DFT results

At the ωB97M-V/SMD//B3LYP-D4 with no outer waters level, the aqueous conversion of [Zn(C2H3N3)(H2O)5]²⁺ (octahedral, singlet, ligand bound by 1 ring N, protonated at ring N) to [Zn(C2H3N3)(H2O)4]²⁺ (trigonal bipyramidal, singlet, ligand bound by 1 ring N, protonated at ring N) (balanced by liquid water; ligand, in any protonation state: 1,2,3-triazole) (remark: not checked against measurements) shows a standard free energy change ΔG° at 25 °C of 9.4 kJ mol⁻¹.

According to LC-ωPBE-D3(BJ)/SMD//B3LYP-D4, the rupture of the Si–O bond in the SiF2-O moiety of the SiF2O(SiH2O) ring (a cluster mimicking strained SiO2) by HF in aqueous medium (microsolvated by 3 extra waters, 1 mol/L etchant, associative route, not the most favorable path found) (remark: this method missed its lab check; rough, as a constrained structure stands in for a saddle) has a Gibbs free energy barrier at 25 °C (largest rise from the reactants or any preceding minimum) of 38.4 kJ mol⁻¹.

According to PBE0-D3(BJ)//ωB97X-D3(BJ), the gas-phase dissociative ionization e⁻ + SnH3Me → SnH2Me⁺ + H + 2 e⁻ (remark: not checked against measurements) has a thermochemical threshold E_th(0 K) of 10.22 eV.

At the binary-encounter-Bethe (BEB) theory on Hartree-Fock orbitals with an ωB97M-V threshold level, gaseous GaEt2 (name: diethylgallium) (remark: not checked against measurements) shows a k_ion (Maxwellian electrons, k_BT = 2 eV) of 8.7e-16 m³/s, a k_ion (Maxwellian electrons, k_BT = 3 eV) of 4.6e-15 m³/s, a k_ion (Maxwellian electrons, k_BT = 5 eV) of 2.4e-14 m³/s and a k_ion (Maxwellian electrons, k_BT = 10 eV) of 1.1e-13 m³/s.

At the DFT (r2SCAN) level, a complex of N at the P position and O at the P position in zinc-blende InP (F-43m, No. 216) (charge 0, Cs symmetry, local vibrational mode: the 2nd highest of 6) shows a mode kinetic energy fraction on the defect N of 0.94 and a tilt of the defect N atom's oscillation direction away from ⟨110⟩ of 2 °.

According to DFT (PBEsol), Al-doped zinc-blende Ga0.75Sc0.25N (50% of cations replaced) (cell and ions relaxed to zero stress, single Al24Sc12Ga12N48 SQS cell) has an a lattice parameter of 4.524 Å.

At the hybrid DFT (HSE06) level, vanadium at the In position in bixbyite In2O3 (6-fold O-coordinated In site, mean distance 2.19 Å, total magnetic moment 1 μB for q = +1 and 2 μB for q = 0) (remark: the carrier changes its orbital on the way; such barriers missed their lab check, and real ones can be far lower) shows a classical electron capture barrier at charge +1 from the configuration coordinate diagram of 0.16 eV.

At the HSE06 on r2SCAN geometries level, an O atom (bonded to 1 In and 2 Ga; 3.65 Å from the defect) at an O vacancy holding one H (charge +1; as H on metal; the missing O was bonded to 1 In, 2 Ga and 1 Zn; nearest metals Ga at 1.9 Å, Zn at 2.1 Å, In at 2.3 Å, Ga at 2.5 Å and Ga at 2.9 Å) in amorphous InGaZnO4 (a-InGaZnO4) (remark: such values missed their lab check; a learned potential made the glass) shows a NQCC C_Q for ¹⁷O of 5.14 MHz.

At the PW6B95-D3(BJ)//ωB97X-D3(BJ) level, the gas-phase reaction MoH2Cp2 + Si(OH)4 → MoH2(OSi(OH)3)Cp + CpH (second reactant: a molecular model of a silanol, in a model with no Si-H; surface modeled: silica) (remark: not checked against measurements; part of the path wasn't followed, so the barrier may be higher) shows a ΔH‡ (298 K, singlet path, vs. separated reactants) of 155.2 kJ mol⁻¹.

According to DD-RSH-CAM, Cr on In's site in wurtzite InN (P63mc) (remark: this charge state isn't settled) has a shortest Cr–N bond length, q = +1 of 1.90 Å and a displacement of Cr from the lattice site in charge state +1 of 0.01 Å.

At the r2SCAN with HSE06 band edges level, Cu in an interstitial position in ζ-Nb2O5 (remark: a lower state may be missing; less sure for a partly filled d or f shell; an unsure finite-size correction; the carriers may be the host's own; a charge may not be stable; the host's gap is unsure) shows a charge-state transition level (+5/+4) referenced to the VBM of 0.36 eV and a charge-state transition level (+5/+4) under the CBM of 3.70 eV.

According to rev-vdW-DF2//r2SCAN+rVV10, the reaction O-H* + HfCp2Me2 → O-Hf(C5H5)2Me* + CH4 (HfCp2Me2 = bis(cyclopentadienyl)dimethylhafnium) at a full inhibitor layer of butanethiol (bound by BuSH + OH* → C4H9S* + H2O; 3.3 per nm²) on non-crystalline HfO2 with 6.7 surface OH groups per square nanometer (lateral cell area: 1.19 nm²) (remark: not checked against measurements; a surface atom is drawn up, over an unknown barrier; one patch of a glass that a learned potential made; the separated products may be too high) has a net reaction energy with reactants and products at infinite separation of -0.63 eV.

At the PBEsol on r2SCAN geometries level, shear displacement by [10-1] across the (101) plane in tetragonal SnO2 (P42/mnm, No. 136) (slip between atomic layers separated by 1.03 Å) (remark: not checked against measurements) shows an unstable stacking energy, atoms relaxed only perpendicular to the fault plane of 3082 mJ/m².

At the CCSD(T)//PBE0-D3(BJ) level, the gas-phase reaction Al(EtCp) → Al(CH3) + cyclo[C(CH2)CHCHCHCH] (remark: the same calculation in ωB97M-V missed its lab check on main-group barriers) shows an activation enthalpy of an individual reaction step at 298 K of 264.8 kJ mol⁻¹.

According to ωB97M-V without VV10//ωB97X-D3(BJ), gaseous SiMe3(NEt2) (name: (diethylamino)trimethylsilane) (remark: not checked against measurements) has a static electronic polarizability (α_xx + α_yy + α_zz)/3 of 18.1 Å^3.

According to hybrid DFT (HSE06), a substitutional Cl dopant in diamond (C) (remark: a charge may not be stable) has a lowest stable charge state of -2 e.